{"formula": "bismuth antimonide", "sg": "Pm-3m, No. 221", "xc": "PET-OMAD-S (machine-learned potential)", "heat of formation [eV/atom]": 0.13}
{"formula": "SrCaTi2O6", "sg": "Cmcm, No. 63", "xc": "revPBE", "heat of formation [eV/atom]": -3.18}
{"formula": "Sr2HfZrO6", "sg": "P4/mmm, No. 123", "xc": "WC", "remark": "doubtful: it includes the strain energy of another functional's geometry", "heat of formation [eV/atom]": -3.36}
{"formula": "TaOS", "sg": "Cmmm, No. 65", "xc": "DFT (PBEsol)", "heat of formation [eV/atom]": -1.75}
{"formula": "cubic CsGeI3", "sg": "Pm-3m", "xc": "DFT (PBEsol)", "heat of formation [eV/atom]": -1.03}
{"formula": "Ga5SbAs4", "sg": "R3m", "xc": "PET-OMat-S (machine-learned potential)", "heat of formation [eV/atom]": -0.27}
{"formula": "SnGeSe4", "sg": "P-421m", "xc": "r2SCAN meta-GGA", "heat of formation [eV/atom]": -0.06}
{"formula": "Y2AlN3", "sg": "C2/m, No. 12", "xc": "PET-OMat-S (machine-learned potential)", "heat of formation [eV/atom]": -1.33}
{"formula": "CSi2N4", "sg": "P21/m, No. 11", "xc": "DFT (PBEsol)", "heat of formation [eV/atom]": -0.53}
{"formula": "SrAg2O2", "sg": "I41/amd, No. 141", "xc": "r2SCAN meta-GGA", "heat of formation [eV/atom]": -1.28}
{"formula": "Ba2LaNbO6", "sg": "C2/m, No. 12", "xc": "AM05", "heat of formation [eV/atom]": -3.13}
{"formula": "BaLa2Cu2O6", "sg": "I4/mmm, No. 139", "xc": "SevenNet-0 (machine-learned potential)", "heat of formation [eV/atom]": -2.27}
{"formula": "CdRhGe3", "sg": "I4mm, No. 107", "xc": "PBE+SOC", "remark": "doubtful: it includes the strain energy of another functional's geometry", "heat of formation [eV/atom]": -0.06}
{"formula": "ZnPbAl", "sg": "P4mm, No. 99", "xc": "SevenNet-0 (machine-learned potential)", "heat of formation [eV/atom]": 0.15}
{"formula": "NaLaZr2O6", "sg": "Fm-3m, No. 225", "xc": "MACE-MPA-0 (machine-learned potential)", "heat of formation [eV/atom]": -3.16}
{"formula": "Ir2PtRuSi4", "sg": "Pm, No. 6", "xc": "r2SCAN meta-GGA", "remark": "doubtful: it includes the strain energy of another functional's geometry", "heat of formation [eV/atom]": -0.72}